Relaxed structures from a DFT study of Ir(Me-amd)(CO)2 adsorbed on Ir(111) precovered with 15.5 Zn per nm²

They can include metastable forms and reference structures, such as a clean host or a free molecule. Learned potentials proposed many of the starting structures, and made any amorphous part.

A slab (C6H9Ir151N2O2Zn25), relaxed in rev-vdW-DF2 with the first 100 atoms held:
195
Lattice="13.643 0 0 -6.8215 11.8152 0 0 0 30" pbc="T T F"
Ir 1.364 0.788 6
Ir 4.093 0.788 6
Ir 6.821 0.788 6
Ir 9.55 0.788 6
Ir 12.279 0.788 6
Ir 0 3.151 6
Ir 2.729 3.151 6
Ir 5.457 3.151 6
Ir 8.186 3.151 6
Ir 10.914 3.151 6
Ir -1.364 5.514 6
Ir 1.364 5.514 6
Ir 4.093 5.514 6
Ir 6.822 5.514 6
Ir 9.55 5.514 6
Ir -2.729 7.877 6
Ir 0 7.877 6
Ir 2.729 7.877 6
Ir 5.457 7.877 6
Ir 8.186 7.877 6
Ir -4.093 10.24 6
Ir -1.364 10.24 6
Ir 1.364 10.24 6
Ir 4.093 10.24 6
Ir 6.822 10.24 6
Ir 0 0 8.228
Ir 2.729 0 8.228
Ir 5.457 0 8.228
Ir 8.186 0 8.228
Ir 10.914 0 8.228
Ir -1.364 2.363 8.228
Ir 1.364 2.363 8.228
Ir 4.093 2.363 8.228
Ir 6.822 2.363 8.228
Ir 9.55 2.363 8.228
Ir -2.729 4.726 8.228
Ir 0 4.726 8.228
Ir 2.729 4.726 8.228
Ir 5.457 4.726 8.228
Ir 8.186 4.726 8.228
Ir -4.093 7.089 8.228
Ir -1.364 7.089 8.228
Ir 1.364 7.089 8.228
Ir 4.093 7.089 8.228
Ir 6.821 7.089 8.228
Ir -5.457 9.452 8.228
Ir -2.729 9.452 8.228
Ir 0 9.452 8.228
Ir 2.729 9.452 8.228
Ir 5.457 9.452 8.228
Ir 0 1.575 10.456
Ir 2.729 1.575 10.456
Ir 5.457 1.575 10.456
Ir 8.186 1.575 10.456
Ir 10.914 1.575 10.456
Ir -1.364 3.938 10.456
Ir 1.364 3.938 10.456
Ir 4.093 3.938 10.456
Ir 6.822 3.938 10.456
Ir 9.55 3.938 10.456
Ir -2.729 6.301 10.456
Ir 0 6.301 10.456
Ir 2.729 6.301 10.456
Ir 5.457 6.301 10.456
Ir 8.186 6.301 10.456
Ir -4.093 8.665 10.456
Ir -1.364 8.665 10.456
Ir 1.364 8.665 10.456
Ir 4.093 8.665 10.456
Ir 6.821 8.665 10.456
Ir -5.457 11.027 10.456
Ir -2.729 11.027 10.456
Ir 0 11.027 10.456
Ir 2.729 11.027 10.456
Ir 5.457 11.027 10.456
Ir 1.364 0.788 12.684
Ir 4.093 0.788 12.684
Ir 6.821 0.788 12.684
Ir 9.55 0.788 12.684
Ir 12.279 0.788 12.684
Ir 0 3.151 12.684
Ir 2.729 3.151 12.684
Ir 5.457 3.151 12.684
Ir 8.186 3.151 12.684
Ir 10.914 3.151 12.684
Ir -1.364 5.514 12.684
Ir 1.364 5.514 12.684
Ir 4.093 5.514 12.684
Ir 6.822 5.514 12.684
Ir 9.55 5.514 12.684
Ir -2.729 7.877 12.684
Ir 0 7.877 12.684
Ir 2.729 7.877 12.684
Ir 5.457 7.877 12.684
Ir 8.186 7.877 12.684
Ir -4.093 10.24 12.684
Ir -1.364 10.24 12.684
Ir 1.364 10.24 12.684
Ir 4.093 10.24 12.684
Ir 6.822 10.24 12.684
Ir 2.734 0 14.888
Ir 1.359 2.357 14.909
Ir 4.092 2.363 14.883
Ir 6.83 2.357 14.906
Ir 9.56 2.353 14.914
Ir 12.275 2.354 14.917
Ir -2.725 4.722 14.894
Ir 0.006 4.724 14.889
Ir 2.73 4.72 14.884
Ir 5.458 4.722 14.881
Ir 8.189 4.723 14.891
Ir -4.088 7.088 14.897
Ir -1.36 7.087 14.896
Ir 1.368 7.093 14.904
Ir 4.094 7.094 14.907
Ir 6.823 7.087 14.892
Ir -5.455 9.45 14.894
Ir -2.724 9.451 14.896
Ir 0.009 9.453 14.904
Ir 2.733 9.463 14.923
Ir 5.457 9.459 14.915
Ir -1.355 11.811 14.904
Ir 1.38 11.808 14.921
Ir 4.095 11.812 14.936
Ir 6.815 11.811 14.917
Ir 0 1.577 17.149
Ir 2.732 1.576 17.11
Ir 5.442 1.582 17.103
Ir 8.17 1.583 17.13
Ir 1.365 3.942 17.112
Ir 4.09 3.938 17.105
Ir 6.811 3.947 17.102
Ir -1.355 3.952 17.096
Ir 9.542 3.953 17.103
Ir -2.73 6.304 17.119
Ir -0.003 6.3 17.114
Ir 2.726 6.287 17.103
Ir 5.458 6.29 17.102
Ir 8.184 6.302 17.114
Ir -4.093 8.665 17.12
Ir -1.369 8.663 17.113
Ir 1.359 8.662 17.137
Ir 4.09 8.65 17.131
Ir 6.828 8.653 17.103
Ir -5.442 11.031 17.097
Ir -2.733 11.03 17.115
Ir -0.008 11.027 17.135
Ir 10.92 1.583 17.19
Ir 2.731 11.031 17.23
Ir 5.464 11.032 17.193
Zn 10.944 3.275 19.237
Zn 6.945 10.201 19.238
Zn 1.4 0.789 19.298
Zn 4.079 0.792 19.312
Zn 6.732 0.829 19.272
Zn 9.455 0.905 19.314
Zn 2.728 3.148 19.305
Zn 0.02 3.178 19.297
Zn 5.434 3.162 19.308
Zn 8.13 3.223 19.267
Zn -1.351 5.537 19.318
Zn 1.362 5.498 19.311
Zn 4.093 5.485 19.308
Zn 6.819 5.511 19.312
Zn 9.544 5.537 19.312
Zn 2.721 7.776 19.272
Zn 5.493 7.79 19.267
Zn -2.727 7.876 19.312
Zn -0.02 7.853 19.3
Zn 8.205 7.858 19.313
Zn 4.143 10.098 19.313
Zn -4.065 10.238 19.319
Zn -1.394 10.232 19.299
Zn 1.305 10.206 19.337
Zn 12.321 0.811 19.41
C 11.426 0.293 21.283
N 10.014 0.79 21.299
N 4.318 10.637 21.297
H 10.336 2.845 21.768
H 6.251 9.87 21.771
Ir 2.306 10.793 21.789
H 8.674 2.253 21.985
H 4.895 8.74 21.987
C 9.733 1.981 22.107
C 5.2 9.79 22.108
H 13.277 0.333 22.392
C 12.273 0.775 22.444
H 12.404 1.865 22.393
C 1.944 9.055 22.4
C 0.626 11.366 22.403
O 1.78 8.021 22.889
O -0.348 11.751 22.893
H 9.934 1.811 23.176
H 5.154 10.05 23.177
H 11.828 0.52 23.424

A slab (C6H9Ir151N2O2Zn25), relaxed in rev-vdW-DF2 with the first 100 atoms held:
195
Lattice="13.643 0 0 -6.8215 11.8152 0 0 0 30" pbc="T T F"
Ir 1.364 0.788 6
Ir 4.093 0.788 6
Ir 6.821 0.788 6
Ir 9.55 0.788 6
Ir 12.279 0.788 6
Ir 0 3.151 6
Ir 2.729 3.151 6
Ir 5.457 3.151 6
Ir 8.186 3.151 6
Ir 10.914 3.151 6
Ir -1.364 5.514 6
Ir 1.364 5.514 6
Ir 4.093 5.514 6
Ir 6.822 5.514 6
Ir 9.55 5.514 6
Ir -2.729 7.877 6
Ir 0 7.877 6
Ir 2.729 7.877 6
Ir 5.457 7.877 6
Ir 8.186 7.877 6
Ir -4.093 10.24 6
Ir -1.364 10.24 6
Ir 1.364 10.24 6
Ir 4.093 10.24 6
Ir 6.822 10.24 6
Ir 0 0 8.228
Ir 2.729 0 8.228
Ir 5.457 0 8.228
Ir 8.186 0 8.228
Ir 10.914 0 8.228
Ir -1.364 2.363 8.228
Ir 1.364 2.363 8.228
Ir 4.093 2.363 8.228
Ir 6.822 2.363 8.228
Ir 9.55 2.363 8.228
Ir -2.729 4.726 8.228
Ir 0 4.726 8.228
Ir 2.729 4.726 8.228
Ir 5.457 4.726 8.228
Ir 8.186 4.726 8.228
Ir -4.093 7.089 8.228
Ir -1.364 7.089 8.228
Ir 1.364 7.089 8.228
Ir 4.093 7.089 8.228
Ir 6.821 7.089 8.228
Ir -5.457 9.452 8.228
Ir -2.729 9.452 8.228
Ir 0 9.452 8.228
Ir 2.729 9.452 8.228
Ir 5.457 9.452 8.228
Ir 0 1.575 10.456
Ir 2.729 1.575 10.456
Ir 5.457 1.575 10.456
Ir 8.186 1.575 10.456
Ir 10.914 1.575 10.456
Ir -1.364 3.938 10.456
Ir 1.364 3.938 10.456
Ir 4.093 3.938 10.456
Ir 6.822 3.938 10.456
Ir 9.55 3.938 10.456
Ir -2.729 6.301 10.456
Ir 0 6.301 10.456
Ir 2.729 6.301 10.456
Ir 5.457 6.301 10.456
Ir 8.186 6.301 10.456
Ir -4.093 8.665 10.456
Ir -1.364 8.665 10.456
Ir 1.364 8.665 10.456
Ir 4.093 8.665 10.456
Ir 6.821 8.665 10.456
Ir -5.457 11.027 10.456
Ir -2.729 11.027 10.456
Ir 0 11.027 10.456
Ir 2.729 11.027 10.456
Ir 5.457 11.027 10.456
Ir 1.364 0.788 12.684
Ir 4.093 0.788 12.684
Ir 6.821 0.788 12.684
Ir 9.55 0.788 12.684
Ir 12.279 0.788 12.684
Ir 0 3.151 12.684
Ir 2.729 3.151 12.684
Ir 5.457 3.151 12.684
Ir 8.186 3.151 12.684
Ir 10.914 3.151 12.684
Ir -1.364 5.514 12.684
Ir 1.364 5.514 12.684
Ir 4.093 5.514 12.684
Ir 6.822 5.514 12.684
Ir 9.55 5.514 12.684
Ir -2.729 7.877 12.684
Ir 0 7.877 12.684
Ir 2.729 7.877 12.684
Ir 5.457 7.877 12.684
Ir 8.186 7.877 12.684
Ir -4.093 10.24 12.684
Ir -1.364 10.24 12.684
Ir 1.364 10.24 12.684
Ir 4.093 10.24 12.684
Ir 6.822 10.24 12.684
Ir -1.361 2.367 14.905
Ir 1.368 2.364 14.902
Ir 4.097 2.358 14.892
Ir 6.827 2.361 14.899
Ir 9.555 2.361 14.9
Ir -2.722 4.725 14.906
Ir 0.006 4.726 14.907
Ir 2.732 4.729 14.914
Ir 5.461 4.724 14.896
Ir 8.19 4.724 14.899
Ir -4.083 7.084 14.906
Ir -1.357 7.088 14.905
Ir 1.371 7.088 14.917
Ir 4.09 7.084 14.913
Ir 6.826 7.088 14.894
Ir -2.723 9.448 14.904
Ir 0.008 9.445 14.918
Ir 2.727 9.444 14.913
Ir 5.455 9.447 14.908
Ir -5.455 9.452 14.887
Ir -6.818 11.811 14.889
Ir -4.091 11.813 14.892
Ir -1.363 11.814 14.893
Ir 1.369 11.812 14.898
Ir 4.097 11.813 14.895
Ir -0.001 1.566 17.108
Ir 2.729 1.572 17.111
Ir 5.456 1.577 17.119
Ir 8.185 1.578 17.12
Ir 10.912 1.575 17.119
Ir -1.363 3.939 17.138
Ir 1.362 3.933 17.13
Ir 4.099 3.93 17.105
Ir 6.821 3.94 17.121
Ir 9.546 3.939 17.118
Ir -2.731 6.307 17.135
Ir -0.002 6.303 17.123
Ir 5.465 6.3 17.109
Ir 8.183 6.303 17.121
Ir -4.106 8.671 17.108
Ir -1.376 8.669 17.14
Ir 4.092 8.666 17.142
Ir 6.824 8.666 17.112
Ir -5.46 11.028 17.112
Ir -2.734 11.033 17.113
Ir -0.008 11.04 17.105
Ir 2.729 11.035 17.113
Ir 5.459 11.032 17.113
Ir 2.727 6.305 17.18
Ir 1.365 8.662 17.179
Zn 1.369 0.772 19.309
Zn 4.092 0.788 19.311
Zn 6.821 0.803 19.314
Zn 9.555 0.795 19.313
Zn 12.278 0.782 19.312
Zn 0.005 3.081 19.29
Zn 2.752 3.113 19.285
Zn 5.471 3.139 19.317
Zn 10.91 3.143 19.3
Zn 8.192 3.152 19.312
Zn 1.365 5.434 19.314
Zn -1.359 5.524 19.304
Zn 4.151 5.464 19.267
Zn 6.835 5.509 19.315
Zn 9.548 5.512 19.309
Zn -2.81 7.911 19.291
Zn -0.084 7.92 19.32
Zn 5.49 7.878 19.287
Zn 8.174 7.878 19.314
Zn 6.823 10.24 19.308
Zn -4.104 10.252 19.31
Zn -1.389 10.281 19.298
Zn 1.343 10.302 19.259
Zn 4.115 10.263 19.284
Zn 2.75 7.866 19.384
Ir 0.425 6.588 21.542
N 2.31 7.694 21.558
H 1.761 9.718 21.755
C -0.901 5.332 21.94
H 2.061 3.536 22.212
C 2.991 6.657 22.204
H 4.935 7.553 22.228
C 2.43 8.993 22.242
H 3.456 9.39 22.169
N 2.212 5.614 22.254
O -1.619 4.569 22.442
C -0.499 7.948 22.478
H 3.62 4.136 22.839
C 2.536 4.323 22.817
H 4.904 5.855 22.755
C 4.354 6.805 22.786
O -1.111 8.787 22.993
H 2.143 8.91 23.304
H 2.138 4.254 23.843
H 4.294 7.129 23.84

A slab (C6H9Ir151N2O2Zn25), relaxed in rev-vdW-DF2 with the first 100 atoms held:
195
Lattice="13.643 0 0 -6.8215 11.8152 0 0 0 30" pbc="T T F"
Ir 1.364 0.788 6
Ir 4.093 0.788 6
Ir 6.821 0.788 6
Ir 9.55 0.788 6
Ir 12.279 0.788 6
Ir 0 3.151 6
Ir 2.729 3.151 6
Ir 5.457 3.151 6
Ir 8.186 3.151 6
Ir 10.914 3.151 6
Ir -1.364 5.514 6
Ir 1.364 5.514 6
Ir 4.093 5.514 6
Ir 6.822 5.514 6
Ir 9.55 5.514 6
Ir -2.729 7.877 6
Ir 0 7.877 6
Ir 2.729 7.877 6
Ir 5.457 7.877 6
Ir 8.186 7.877 6
Ir -4.093 10.24 6
Ir -1.364 10.24 6
Ir 1.364 10.24 6
Ir 4.093 10.24 6
Ir 6.822 10.24 6
Ir 0 0 8.228
Ir 2.729 0 8.228
Ir 5.457 0 8.228
Ir 8.186 0 8.228
Ir 10.914 0 8.228
Ir -1.364 2.363 8.228
Ir 1.364 2.363 8.228
Ir 4.093 2.363 8.228
Ir 6.822 2.363 8.228
Ir 9.55 2.363 8.228
Ir -2.729 4.726 8.228
Ir 0 4.726 8.228
Ir 2.729 4.726 8.228
Ir 5.457 4.726 8.228
Ir 8.186 4.726 8.228
Ir -4.093 7.089 8.228
Ir -1.364 7.089 8.228
Ir 1.364 7.089 8.228
Ir 4.093 7.089 8.228
Ir 6.821 7.089 8.228
Ir -5.457 9.452 8.228
Ir -2.729 9.452 8.228
Ir 0 9.452 8.228
Ir 2.729 9.452 8.228
Ir 5.457 9.452 8.228
Ir 0 1.575 10.456
Ir 2.729 1.575 10.456
Ir 5.457 1.575 10.456
Ir 8.186 1.575 10.456
Ir 10.914 1.575 10.456
Ir -1.364 3.938 10.456
Ir 1.364 3.938 10.456
Ir 4.093 3.938 10.456
Ir 6.822 3.938 10.456
Ir 9.55 3.938 10.456
Ir -2.729 6.301 10.456
Ir 0 6.301 10.456
Ir 2.729 6.301 10.456
Ir 5.457 6.301 10.456
Ir 8.186 6.301 10.456
Ir -4.093 8.665 10.456
Ir -1.364 8.665 10.456
Ir 1.364 8.665 10.456
Ir 4.093 8.665 10.456
Ir 6.821 8.665 10.456
Ir -5.457 11.027 10.456
Ir -2.729 11.027 10.456
Ir 0 11.027 10.456
Ir 2.729 11.027 10.456
Ir 5.457 11.027 10.456
Ir 1.364 0.788 12.684
Ir 4.093 0.788 12.684
Ir 6.821 0.788 12.684
Ir 9.55 0.788 12.684
Ir 12.279 0.788 12.684
Ir 0 3.151 12.684
Ir 2.729 3.151 12.684
Ir 5.457 3.151 12.684
Ir 8.186 3.151 12.684
Ir 10.914 3.151 12.684
Ir -1.364 5.514 12.684
Ir 1.364 5.514 12.684
Ir 4.093 5.514 12.684
Ir 6.822 5.514 12.684
Ir 9.55 5.514 12.684
Ir -2.729 7.877 12.684
Ir 0 7.877 12.684
Ir 2.729 7.877 12.684
Ir 5.457 7.877 12.684
Ir 8.186 7.877 12.684
Ir -4.093 10.24 12.684
Ir -1.364 10.24 12.684
Ir 1.364 10.24 12.684
Ir 4.093 10.24 12.684
Ir 6.822 10.24 12.684
Ir 0.003 0.005 14.914
Ir 10.92 0.005 14.913
Ir -1.36 2.357 14.917
Ir 1.362 2.36 14.917
Ir 4.099 2.362 14.893
Ir 6.823 2.362 14.893
Ir 9.56 2.358 14.915
Ir -2.723 4.72 14.906
Ir 0.004 4.721 14.906
Ir 2.729 4.723 14.905
Ir 5.461 4.726 14.892
Ir 8.192 4.723 14.901
Ir -4.084 7.083 14.905
Ir -1.361 7.084 14.905
Ir 1.363 7.084 14.907
Ir 4.099 7.088 14.888
Ir 6.824 7.087 14.889
Ir -5.454 9.45 14.895
Ir -2.725 9.449 14.899
Ir 0.005 9.449 14.899
Ir 2.733 9.448 14.894
Ir 5.461 9.457 14.909
Ir -4.089 11.813 14.897
Ir -1.36 11.812 14.899
Ir 1.369 11.813 14.897
Ir 2.74 1.575 17.105
Ir 5.455 1.576 17.119
Ir 8.172 1.574 17.105
Ir -1.365 3.939 17.123
Ir 1.37 3.946 17.141
Ir 4.098 3.94 17.113
Ir 6.816 3.94 17.111
Ir 9.543 3.944 17.13
Ir -2.734 6.3 17.138
Ir 0.002 6.301 17.133
Ir 2.738 6.309 17.108
Ir 5.456 6.303 17.112
Ir 8.175 6.307 17.109
Ir -4.096 8.667 17.118
Ir -1.365 8.667 17.118
Ir 1.363 8.666 17.121
Ir 4.09 8.662 17.112
Ir 6.822 8.661 17.113
Ir -5.453 11.023 17.112
Ir -2.729 11.027 17.121
Ir -0.003 11.027 17.121
Ir 2.721 11.022 17.11
Ir 5.455 11.027 17.142
Ir -0.006 1.577 17.183
Ir 10.914 1.575 17.176
Zn 1.431 0.774 19.26
Zn 4.11 0.78 19.315
Zn 6.807 0.782 19.316
Zn 9.48 0.763 19.267
Zn 8.144 3.149 19.286
Zn 0.082 3.201 19.321
Zn 2.779 3.151 19.297
Zn 5.461 3.151 19.311
Zn 10.848 3.191 19.313
Zn -1.356 5.505 19.302
Zn 4.112 5.518 19.31
Zn 6.808 5.518 19.309
Zn 9.489 5.544 19.29
Zn 1.436 5.568 19.291
Zn -2.731 7.885 19.299
Zn 0.002 7.879 19.309
Zn 2.739 7.887 19.314
Zn 5.46 7.875 19.308
Zn 8.184 7.88 19.312
Zn -4.086 10.232 19.313
Zn -1.363 10.234 19.312
Zn 1.356 10.23 19.314
Zn 4.081 10.211 19.287
Zn 6.834 10.21 19.283
Zn 12.257 0.775 19.385
Ir -1.322 3.424 21.542
N 12.325 1.24 21.56
H 0.706 0.689 21.757
C -1.737 5.202 21.941
C -0.258 0.481 22.245
C 11.086 1.175 22.204
H 8.857 3.549 22.208
H 4.057 10.859 22.232
H 6.388 11.21 22.174
N 10.577 2.374 22.254
O -2.034 6.207 22.445
C 0.32 3.541 22.474
H 8.592 1.901 22.838
C 9.298 2.744 22.815
H 2.604 11.745 22.751
C 3.702 11.739 22.786
O 1.353 3.653 22.988
H -0.183 0.773 23.306
H 9.438 3.125 23.84
H 4.008 11.63 23.841

A slab (C6H9Ir151N2O2Zn25), relaxed in rev-vdW-DF2 with the first 100 atoms held:
195
Lattice="13.643 0 0 -6.8215 11.8152 0 0 0 30" pbc="T T F"
Ir 1.364 0.788 6
Ir 4.093 0.788 6
Ir 6.821 0.788 6
Ir 9.55 0.788 6
Ir 12.279 0.788 6
Ir 0 3.151 6
Ir 2.729 3.151 6
Ir 5.457 3.151 6
Ir 8.186 3.151 6
Ir 10.914 3.151 6
Ir -1.364 5.514 6
Ir 1.364 5.514 6
Ir 4.093 5.514 6
Ir 6.822 5.514 6
Ir 9.55 5.514 6
Ir -2.729 7.877 6
Ir 0 7.877 6
Ir 2.729 7.877 6
Ir 5.457 7.877 6
Ir 8.186 7.877 6
Ir -4.093 10.24 6
Ir -1.364 10.24 6
Ir 1.364 10.24 6
Ir 4.093 10.24 6
Ir 6.822 10.24 6
Ir 0 0 8.228
Ir 2.729 0 8.228
Ir 5.457 0 8.228
Ir 8.186 0 8.228
Ir 10.914 0 8.228
Ir -1.364 2.363 8.228
Ir 1.364 2.363 8.228
Ir 4.093 2.363 8.228
Ir 6.822 2.363 8.228
Ir 9.55 2.363 8.228
Ir -2.729 4.726 8.228
Ir 0 4.726 8.228
Ir 2.729 4.726 8.228
Ir 5.457 4.726 8.228
Ir 8.186 4.726 8.228
Ir -4.093 7.089 8.228
Ir -1.364 7.089 8.228
Ir 1.364 7.089 8.228
Ir 4.093 7.089 8.228
Ir 6.821 7.089 8.228
Ir -5.457 9.452 8.228
Ir -2.729 9.452 8.228
Ir 0 9.452 8.228
Ir 2.729 9.452 8.228
Ir 5.457 9.452 8.228
Ir 0 1.575 10.456
Ir 2.729 1.575 10.456
Ir 5.457 1.575 10.456
Ir 8.186 1.575 10.456
Ir 10.914 1.575 10.456
Ir -1.364 3.938 10.456
Ir 1.364 3.938 10.456
Ir 4.093 3.938 10.456
Ir 6.822 3.938 10.456
Ir 9.55 3.938 10.456
Ir -2.729 6.301 10.456
Ir 0 6.301 10.456
Ir 2.729 6.301 10.456
Ir 5.457 6.301 10.456
Ir 8.186 6.301 10.456
Ir -4.093 8.665 10.456
Ir -1.364 8.665 10.456
Ir 1.364 8.665 10.456
Ir 4.093 8.665 10.456
Ir 6.821 8.665 10.456
Ir -5.457 11.027 10.456
Ir -2.729 11.027 10.456
Ir 0 11.027 10.456
Ir 2.729 11.027 10.456
Ir 5.457 11.027 10.456
Ir 1.364 0.788 12.684
Ir 4.093 0.788 12.684
Ir 6.821 0.788 12.684
Ir 9.55 0.788 12.684
Ir 12.279 0.788 12.684
Ir 0 3.151 12.684
Ir 2.729 3.151 12.684
Ir 5.457 3.151 12.684
Ir 8.186 3.151 12.684
Ir 10.914 3.151 12.684
Ir -1.364 5.514 12.684
Ir 1.364 5.514 12.684
Ir 4.093 5.514 12.684
Ir 6.822 5.514 12.684
Ir 9.55 5.514 12.684
Ir -2.729 7.877 12.684
Ir 0 7.877 12.684
Ir 2.729 7.877 12.684
Ir 5.457 7.877 12.684
Ir 8.186 7.877 12.684
Ir -4.093 10.24 12.684
Ir -1.364 10.24 12.684
Ir 1.364 10.24 12.684
Ir 4.093 10.24 12.684
Ir 6.822 10.24 12.684
Ir 2.732 -0.001 14.899
Ir -1.361 2.361 14.898
Ir 1.367 2.366 14.903
Ir 4.097 2.364 14.899
Ir 6.826 2.361 14.896
Ir 9.554 2.36 14.9
Ir -2.725 4.725 14.898
Ir 0.007 4.723 14.905
Ir 2.731 4.729 14.924
Ir 5.459 4.724 14.904
Ir 8.191 4.725 14.898
Ir -4.089 7.088 14.893
Ir -1.355 7.084 14.91
Ir 1.372 7.086 14.913
Ir 4.094 7.086 14.912
Ir 6.821 7.085 14.907
Ir 0.011 9.445 14.912
Ir 2.733 9.445 14.908
Ir 5.455 9.445 14.911
Ir -5.45 9.452 14.89
Ir -2.727 9.451 14.89
Ir -6.816 11.812 14.89
Ir -1.363 11.814 14.893
Ir 1.368 11.812 14.897
Ir 4.098 11.813 14.897
Ir -0.005 1.57 17.11
Ir 2.728 1.568 17.108
Ir 5.458 1.573 17.113
Ir 8.184 1.577 17.122
Ir 10.912 1.576 17.121
Ir -1.373 3.937 17.112
Ir 1.358 3.937 17.149
Ir 4.095 3.938 17.139
Ir 6.825 3.938 17.111
Ir 9.548 3.94 17.121
Ir -2.735 6.303 17.118
Ir -0.003 6.298 17.138
Ir 5.458 6.3 17.132
Ir 8.189 6.303 17.117
Ir -4.095 8.666 17.115
Ir -1.376 8.67 17.109
Ir 6.831 8.67 17.108
Ir -5.46 11.029 17.116
Ir -2.73 11.028 17.116
Ir -0.006 11.034 17.112
Ir 2.727 11.035 17.109
Ir 5.46 11.033 17.112
Ir 2.726 6.305 17.171
Ir 1.365 8.664 17.156
Ir 4.09 8.664 17.155
Zn 1.365 0.786 19.308
Zn 4.097 0.782 19.303
Zn 6.817 0.793 19.314
Zn 9.552 0.796 19.315
Zn 12.281 0.785 19.314
Zn -0.042 3.108 19.286
Zn 2.727 3.123 19.272
Zn 5.495 3.132 19.288
Zn 8.195 3.15 19.314
Zn 10.906 3.148 19.315
Zn -1.402 5.508 19.3
Zn 1.324 5.476 19.347
Zn 4.127 5.494 19.332
Zn 6.85 5.509 19.294
Zn 9.547 5.514 19.313
Zn -2.744 7.882 19.312
Zn -0.068 7.889 19.265
Zn 5.531 7.901 19.268
Zn 8.203 7.881 19.313
Zn -4.092 10.244 19.308
Zn -1.373 10.248 19.307
Zn 6.836 10.249 19.309
Zn 1.346 10.294 19.274
Zn 4.116 10.288 19.279
Zn 2.738 7.927 19.391
Ir 2.672 5.56 21.647
N 2.683 7.723 21.614
H 0.671 8.316 21.797
C 3.086 3.789 22.06
H 6.142 5.389 22.196
C 3.938 7.794 22.219
H 1.835 9.607 22.155
H 4.178 9.922 22.206
N 4.44 6.589 22.267
C 1.642 8.527 22.27
C 0.97 5.405 22.435
O 3.39 2.77 22.526
H 5.619 9.024 22.736
C 5.732 6.216 22.796
H 6.449 7.049 22.771
C 4.522 9.046 22.775
O -0.088 5.292 22.897
H 1.571 8.279 23.343
H 5.622 5.864 23.835
H 4.221 9.18 23.828
